monoclinic Na2In3Br4Cl (C2/m, #12) / r²SCAN / formation energy from the elements -1.25 eV/atom
tetragonal BaSr5Mg2Ag4 (I4/mmm, #139) / SevenNet-l3i5 (machine-learned potential) / formation energy from the elements -0.20 eV/atom
monoclinic Ca2AgCuS4 (C2/m, #12) / r²SCAN / formation energy from the elements -1.24 eV/atom
tetragonal MnRh2Sn (I4/mmm, #139) / PBEsol / formation energy from the elements -0.41 eV/atom
tetragonal In3CuCl4 (I-42m, #121) / PET-OMat-S (machine-learned potential) / formation energy from the elements -0.79 eV/atom
rhombohedral SrPbTe2 (R-3m, #166) / r²SCAN / formation energy from the elements -1.25 eV/atom
trigonal WMoS3Te (P3m1, #156) / optPBE-vdW / formation energy from the elements -0.69 eV/atom
trigonal ordered Mg0.5Hg0.5S (P3m1, #156) / LDA+SOC / formation energy from the elements -0.89 eV/atom
triclinic Cu2TeI5Br (P1, #1) / HSE06+D3(BJ) / formation energy from the elements -0.48 eV/atom
hexagonal Sr2Ag6Al3Ga (P-6m2, #187) / LDA (remark: doubtful: it includes the strain energy of another functional's geometry) / formation energy from the elements -0.27 eV/atom
C11b Cr2Al (I4/mmm, #139) / RPA@r2SCAN (remark: doubtful: it includes the strain energy of another functional's geometry) / formation energy from the elements -0.12 eV/atom [experimental value: formation enthalpy -32.7 kJ/mol (C11)]
tetragonal ordered Mg0.8Cd0.2S (I-4m2, #119) / HSE06 (remark: doubtful: it includes the strain energy of another functional's geometry) / formation energy from the elements -1.41 eV/atom